Task: estimate the OFR2 result for Mn3AlB4 [Pmmm].
Answer: density of states within about 0.2 eV of the Fermi energy 0.351 states/eV per atom, spin polarization around the Fermi energy 16.68 % and highest spin moment of any atom 1.788 μ_B

Task: estimate the GGA-PBEsol result for La2Zn2Cu [C2/m].
Answer: density of states within about 0.2 eV of the Fermi energy 0.801 states/eV per atom, isotropic shear modulus μ (Hill approximation) 15.92 GPa, isotropic Young's modulus in the Voigt–Reuss–Hill (VRH) scheme 43.60 GPa, Hill-averaged Poisson ratio 0.369, polycrystalline longitudinal sound velocity 3.297 km/s and polycrystalline shear wave velocity 1.501 km/s

Task: estimate the GGA-PBEsol result for SnZn4Se5 [I4/mmm] (at 10 GPa).
Answer: density of states within about 0.2 eV of the Fermi energy 0.202 states/eV per atom

Q: What does GGA-PBEsol give for ZrV2CrC4 [R3m]?
A: The density of states within about 0.2 eV of the Fermi energy is 0.579 states/eV per atom, the spin polarization around the Fermi energy is 16.82 % and the highest spin moment of any atom is 1.072 μ_B.

Q: What does rev-vdW-DF2 give for BaGe2 (barium digermanide) [P6/mmm] (at the lattice parameters of BaSi2)?
A: The density of states within about 0.2 eV of the Fermi energy is 0.552 states/eV per atom and the mean carrier speed at the Fermi energy is 5.512 10⁵ m/s.

Task: estimate the optB88-vdW result for ZnHfNbC [P2/m] (at the lattice parameters of MgHfNbC).
Answer: density of states within about 0.2 eV of the Fermi energy 0.583 states/eV per atom

Task: estimate the GGA-PBEsol result for Au2Ag2In [C2/c].
Answer: density of states within about 0.2 eV of the Fermi energy 0.312 states/eV per atom

Q: What does AM05 give for TaTi3P2 [I4mm] (remark: doubtful: the average over energy may be far from the value at the Fermi level itself, and can even change the other way)?
A: The density of states within about 0.2 eV of the Fermi energy is 0.603 states/eV per atom.